DFT results

| Crystal | System | Functional | Remark | Result |
|---|---|---|---|---|
| bare (010) face of beta-Ga2O3 | surface Ga atom (bonded to 3 O, and to N of the adsorbate; 0.1 Å below the adsorbate-free surface's top heavy atom) beside the adsorbed product of the step SiMe3(NMe2) → SiMe3* + NMe2*, coverage 0.73 per nm² | r2SCAN ΔSCF on r2SCAN+rVV10 geometries | its lab check passed, but had no case like this; the surface is metastable, as it has a lower form; the product may have lower forms | binding energy offset of the gallium 2p3/2 photoemission peak from the substrate's own peak -0.26 eV; Ga 2p3/2 core-level shift excluding final-state screening, relative to the same line of the substrate -0.13 eV; final-state contribution to the Ga 2p3/2 core-level shift relative to the substrate peak -0.13 eV |
| clean amorphous InGaZnO4 | surface Ga atom (bonded to 4 O, and to N of the adsorbate; 1.8 Å below the adsorbate-free surface's top heavy atom) beside intact adsorbed Ti(NMe2)4, coverage 0.86 per nm² | HSE06 ΔSCF on r2SCAN+rVV10 geometries | its lab check passed, but had no case like this; one small patch, and a learned potential made the glass; at best metastable, as a reacted form is lower | binding energy offset of the gallium 2p3/2 photoemission peak from the substrate's own peak -0.25 eV |